crystal; case; functional; remark; result
uncovered (111) face of copper; "C atom (bonded to O and Co; one of 2 alike) of intact adsorbed dicobalt hexacarbonyl tert-butylacetylene, θ = 0.67 nm⁻²"; PBEsol ΔSCF on r2SCAN+rVV10 geometries; "its lab check passed, but had no case like this; partly dissociated, with a bond stretched by over 18%"; C 1s BE (vs. EF, one-point calibration to experiment) 286.15 eV
bare cubic TaN(100), distorted; "C atom (bonded to H and 2 C; C-C 1.40 to 1.46 Å) of intact adsorbed Pt(MeCp)Me3, coverage 0.65 per nm²"; RPBE ΔSCF on r2SCAN+rVV10 geometries; "its lab check passed, but had no case like this; the thin slab distorts; the surface is metastable, as it has a lower form; partly dissociated, with a bond stretched by over 18%; the slab is probably too thin, so it may be 0.4 eV off"; C 1s BE (vs. EF, one-point calibration to experiment) 284.54 eV
AlN(0001) with 0.75 F per top-layer Al atom; "C atom (in CH3; bonded to 3 H, and to Al of the surface) of reacted GaMe3 (split into C2H6Ga (on Al and F) and CH3 (on Al)), θ = 1.00 nm⁻²"; r2SCAN ΔSCF on r2SCAN+rVV10 geometries; "its lab check passed, but had no case like this; the slab has an unscreened polarization field; the slab's own field lowers the top's lines by roughly 0.55 eV against the substrate's; other products may be lower"; EB(C 1s) (adsorbate-free surface E_vac = 0, calibrated to one experimental line) 288.50 eV
amorphous InGaZnO4 with a surface OH density of 6.9 nm⁻²; "C atom (in C7H11NZr; bonded to H, 2 C and Zr; one of 5 alike) of the adsorbed product of the step O-H* + O-Zr(C5H5)(NMe2)2* → (O)2Zr(C5H5)(NMe2)* + HNMe2 (earlier: ZrCp(NMe2)3 binds at O-H and loses NMe2 as HNMe2), θ = 0.86 nm⁻²"; PBEsol ΔSCF on r2SCAN+rVV10 geometries; "its lab check passed, but had no case like this; one small patch, and a learned potential made the glass; the surface is metastable, as it has a lower form; the product may have lower forms"; EB(C 1s) (adsorbate-free surface E_vac = 0, calibrated to one experimental line) 289.91 eV
pristine Cu2O (111) facet; "C atom (in C2F3O2; bonded to 3 F and C) of reacted CF3COOH (split into C2F3O2 (on Cu) and H (on O)), θ = 0.81 nm⁻²"; r2SCAN ΔSCF on r2SCAN+rVV10 geometries; "its lab check passed, but had no case like this; another termination may be more stable; the surface is metastable, as it has a lower form; includes a rearrangement of the slab; other products may be lower; less sure, as electrons probably drifted into a level that the hole pulls down"; EB(C 1s) (adsorbate-free surface E_vac = 0, calibrated to one experimental line) 297.02 eV
pristine TiN (100) facet; "C atom (bonded to 3 H and Al; one of 2 alike) of intact adsorbed AlHMe2, θ = 0.86 nm⁻²"; r2SCAN ΔSCF on r2SCAN+rVV10 geometries; "its lab check passed, but had no case like this; the hole is probably overscreened in this small cell"; C 1s BE (vs. EF, one-point calibration to experiment) 284.66 eV
uncovered (111) face of rhodium; "C atom (in C5H5Co; bonded to H, 2 C and Co; one of 5 alike) of the adsorbed product of the step Co(C5H5)(CO)* → Co(C5H5)* + CO* (earlier: CoCp(CO)2 dissociates at its bond to CO), θ = 1.01 nm⁻²"; PBEsol ΔSCF on r2SCAN+rVV10 geometries; "its lab check passed, but had no case like this; may be in another magnetic state; the product may have lower forms"; C 1s BE (vs. EF, one-point calibration to experiment) 284.00 eV
clean (0001) face of Al2O3 in the alpha phase; "C atom (bonded to 3 H and N; C-N 1.45 Å; one of 8 alike) of intact adsorbed Ta(NMe2)5, θ = 0.73 nm⁻²"; PBEsol ΔSCF on r2SCAN+rVV10 geometries; "its lab check passed, but had no case like this; partly dissociated, with a bond stretched by over 18%; at best metastable, as a reacted form is lower"; EB(C 1s) (adsorbate-free surface E_vac = 0, calibrated to one experimental line) 290.61 eV
hydroxylated (010) surface of β-Ga2O3 with OH densities of 5.8 nm⁻² (terminal) and 5.8 nm⁻² (bridging); "C atom (in C2H6GaO3; bonded to 3 H and O) of the adsorbed product of the step O-GaMe2* + O3 → O-GaMe(OOOMe)* (earlier: GaMe3 binds at O-H and loses Me as CH4), θ = 0.73 nm⁻²"; PBEsol ΔSCF on r2SCAN+rVV10 geometries; "its lab check passed, but had no case like this; the product may have lower forms"; EB(C 1s) (adsorbate-free surface E_vac = 0, calibrated to one experimental line) 291.03 eV
uncovered (111) face of nickel; "C atom (in C2H5S; bonded to 2 H, C and S) of reacted EtSH (split into C2H5S (on Ni) and H (on Ni)), θ = 1.20 nm⁻²"; RPBE ΔSCF on r2SCAN+rVV10 geometries; "its lab check passed, but had no case like this; other products may be lower"; C 1s BE (vs. EF, one-point calibration to experiment) 284.86 eV
SiO2(101) (α-cristobalite, single SiOH: 4.9 nm⁻²); "C atom (in C4H11GaN2; bonded to 2 H and N) of the adsorbed product of the step O-Ga(NMe2)2* + H → O-Ga(NMe2)(NMeCH2)* + H2 (earlier: Ga(NMe2)3 monomer binds at O-H and loses NMe2 as HNMe2), θ = 0.61 nm⁻²"; r2SCAN ΔSCF on r2SCAN+rVV10 geometries; "its lab check passed, but had no case like this; the product may have lower forms"; EB(C 1s) (adsorbate-free surface E_vac = 0, calibrated to one experimental line) 290.24 eV
hydroxyl-terminated monoclinic HfO2 (-111) (terminal OH: 2.3 nm⁻², bridging OH: 2.3 nm⁻², H2O: 2.3 nm⁻²); "C atom (bonded to 3 H and C; C-C 1.49 Å) of intact adsorbed acetylacetone (enol), θ = 0.76 nm⁻²"; PBEsol ΔSCF on r2SCAN+rVV10 geometries; "its lab check passed, but had no case like this; at best metastable, as a reacted form is lower"; EB(C 1s) (adsorbate-free surface E_vac = 0, calibrated to one experimental line) 290.29 eV
Si(110) surface with each outermost Si atom capped by one H atom; "C atom (in C5H3F6O2; bonded to 2 C and O) of reacted hexafluoroacetylacetone (enol) (turned into C5H3F6O2 (with H from the slab, on Si)), θ = 0.80 nm⁻²"; PBEsol ΔSCF on r2SCAN+rVV10 geometries; "its lab check passed, but had no case like this; other products may be lower; less sure, as electrons probably drifted into a level that the hole pulls down"; EB(C 1s) (adsorbate-free surface E_vac = 0, calibrated to one experimental line) 291.75 eV
buckled-dimer Si0.5Ge0.5(100)p(2×2) surface without adsorbates; "C atom (bonded to 3 H and N; one of 4 alike) of intact adsorbed SiMe2(NMe2)2, θ = 0.82 nm⁻²"; r2SCAN ΔSCF on r2SCAN+rVV10 geometries; "its lab check passed, but had no case like this; one random arrangement of the alloy; at best metastable, as a reacted form is lower"; EB(C 1s) (adsorbate-free surface E_vac = 0, calibrated to one experimental line) 291.85 eV
bare β-Si3N4(10-10); "C atom (in C3H9Si; bonded to 3 H and Si; C-Si 1.88 Å) of reacted SiMe3Cl (split into C3H9Si (on N) and Cl (on Si)), coverage 0.76 per nm²"; HSE06 ΔSCF on r2SCAN+rVV10 geometries; "its lab check passed, but had no case like this; other products may be lower"; EB(C 1s) (adsorbate-free surface E_vac = 0, calibrated to one experimental line) 289.58 eV
bare (101) surface of anatase TiO2; "C atom (bonded to H, 2 C and Co; one of 5 alike) of intact adsorbed CoCp(CO)2, θ = 0.86 nm⁻²"; HSE06 ΔSCF on r2SCAN+rVV10 geometries; its lab check passed, but had no case like this; EB(C 1s) (adsorbate-free surface E_vac = 0, calibrated to one experimental line) 290.47 eV
bare W(110); "C atom (bonded to H, 2 C and Mo, and to W of the surface; C-C 1.43 Å, C-Mo 2.26 Å, C-surface W 2.45 Å) of intact adsorbed Mo(C6H6)2, coverage 0.88 per nm²"; RPBE ΔSCF on r2SCAN+rVV10 geometries; "its lab check passed, but had no case like this; partly dissociated, with a bond stretched by over 18%"; C 1s BE (vs. EF, one-point calibration to experiment) 284.86 eV
uncovered (111) face of Y2O3 in its bixbyite form; "C atom (in C5H7O2; bonded to O and 2 C; one of 2 alike) of reacted acetylacetone (enol) (split into C5H7O2 (on Y) and H (on O)), θ = 0.52 nm⁻²"; r2SCAN ΔSCF on r2SCAN+rVV10 geometries; "its lab check passed, but had no case like this; other products may be lower; less sure, as electrons probably drifted into a level that the hole pulls down"; EB(C 1s) (adsorbate-free surface E_vac = 0, calibrated to one experimental line) 291.99 eV
hydroxylated (0001) surface of wurtzite ZnO with 5.6 bridging OH groups per nm²; "C atom (in CH3; bonded to 3 H, and to Zn of the surface) of reacted AlMe3 (split into C2H6Al (on O) and CH3 (on Zn)), θ = 0.92 nm⁻²"; PBEsol ΔSCF on r2SCAN+rVV10 geometries; "its lab check passed, but had no case like this; the slab has an unscreened polarization field; the slab's own field lowers the top's lines by roughly 0.2 eV against the substrate's; other products may be lower"; EB(C 1s) (adsorbate-free surface E_vac = 0, calibrated to one experimental line) 286.56 eV
half-monolayer (2×1) phase of O in triply coordinated sites on Mo(110); "C atom (in C13H17HfO; bonded to 3 H and C; 3.0 Å above the adsorbate-free surface's top heavy atom) of reacted Hf(MeCp)2Me(OMe) (split into C13H17HfO (on Mo and O) and CH3 (on Mo)), θ = 0.55 nm⁻²"; PBEsol ΔSCF on r2SCAN+rVV10 geometries; "its lab check passed, but had no case like this; other products may be lower"; C 1s BE (vs. EF, one-point calibration to experiment) 285.04 eV
Ir(111), with a quarter layer of O in fcc hollows (2×2); "C atom (bonded to 3 H and N; one of 4 alike) of intact adsorbed SiH2(NMe2)2, coverage 0.98 per nm²"; RPBE ΔSCF on r2SCAN+rVV10 geometries; "its lab check passed, but had no case like this; at best metastable, as a reacted form is lower"; C 1s BE (vs. EF, one-point calibration to experiment) 285.34 eV
clean NiSi(010) (Pnma setting, b the shortest axis); "C atom (in C6H7; bonded to H and 2 C, and to Ni of the surface; one of 3 alike) of reacted Pt(MeCp)Me3 (split into C2H6Pt (on Ni and Si), C6H7 (on Ni and Si) and CH3 (on Si)), θ = 0.89 nm⁻²"; RPBE ΔSCF on r2SCAN+rVV10 geometries; "its lab check passed, but had no case like this; the thin slab distorts; the surface is metastable, as it has a lower form; other products may be lower"; C 1s BE (vs. EF, one-point calibration to experiment) 284.30 eV
H–Ge(100)(2×1) with one Ge–H bond per dimer atom; "C atom (in C2H6Ga; bonded to 3 H and Ga; one of 2 alike) of the adsorbed product of the step Ge-H* + GaMe3 → Ge-GaMe2* + CH4, θ = 0.78 nm⁻²"; r2SCAN ΔSCF on r2SCAN+rVV10 geometries; "its lab check passed, but had no case like this; the product may have lower forms"; EB(C 1s) (adsorbate-free surface E_vac = 0, calibrated to one experimental line) 288.40 eV
uncovered (111) face of aluminum; "C atom (in C5O5W; bonded to O and W; one of 5 alike) of the adsorbed product of the step W(CO)6 → W(CO)5* + CO*, θ = 0.91 nm⁻²"; PBEsol ΔSCF on r2SCAN+rVV10 geometries; "its lab check passed, but had no case like this; the product may have lower forms"; C 1s BE (vs. EF, one-point calibration to experiment) 286.27 eV
uncovered (110) face of tantalum; "C atom (in C14H17Ru; bonded to 2 C, and to 3 Ta of the surface) of reacted Ru(EtCp)2 (split into C14H17Ru (on Ta) and H (on Ta)), θ = 0.81 nm⁻²"; RPBE ΔSCF on r2SCAN+rVV10 geometries; "its lab check passed, but had no case like this; other products may be lower"; C 1s BE (vs. EF, one-point calibration to experiment) 283.98 eV